HSE06@PBE predicts that the (1 0 0) Cd3SSe2 surface in I-4m2, #119 (4.3 Å slab) has a computed energy band gap of 2.7 eV.